Computed values

Y3Hf(PO4)4 (P1)
functional: DFT (r2SCAN)
remark: the magnetic order is undecided
largest site-resolved magnetic moment: 0.40 μ_B
magnetisation μ0M: 0.04 T
energy by which FM order is favored over the best competing order: -1 meV per magnetic atom

K2Ni3F8 (C2/m)
functional: r2SCAN+U
remark: the magnetic order is undecided
largest site-resolved magnetic moment: 1.75 μ_B
magnetisation μ0M: 0.36 T
energy by which FM order is favored over the best competing order: 0.0 meV per magnetic atom

Ca2Fe7O11 (C2/m)
functional: r2SCAN+rVV10
largest site-resolved magnetic moment: 3.59 μ_B
magnetisation μ0M: 0.00 T
magnitude of the spin polarization at the Fermi level: 0.00 %
energy by which FM order is favored over the best competing order: -112 meV per magnetic atom

Ni8Zn (Immm)
functional: r2SCAN+rVV10
largest site-resolved magnetic moment: 0.76 μ_B
magnetisation μ0M: 0.62 T
magnitude of the spin polarization at the Fermi level: 67 %
energy by which FM order is favored over the best competing order: 42 meV per magnetic atom

Mg4Mo2O9 (C2/c)
functional: DFT (r2SCAN)
largest site-resolved magnetic moment: 0.48 μ_B
magnetisation μ0M: 0.15 T
energy by which FM order is favored over the best competing order: 2 meV per magnetic atom

CrB31N32 (Imm2)
functional: r2SCAN+rVV10
remark: the magnetic order is undecided
largest site-resolved magnetic moment: 1.96 μ_B
magnetisation μ0M: 0.06 T
energy by which FM order is favored over the best competing order: 0.0 meV per magnetic atom

CuIn31O32 (I4mm)
functional: DFT (r2SCAN)
remark: the magnetic order is undecided
largest site-resolved magnetic moment: 0.69 μ_B
magnetisation μ0M: 0.02 T
energy by which FM order is favored over the best competing order: -1 meV per magnetic atom

Na3SrMnN3 (P-31m)
functional: DFT (r2SCAN)
remark: the magnetic order is undecided
largest site-resolved magnetic moment: 0.83 μ_B
magnetisation μ0M: 0.08 T
magnitude of the spin polarization at the Fermi level: 97 %
energy by which FM order is favored over the best competing order: -7 meV per magnetic atom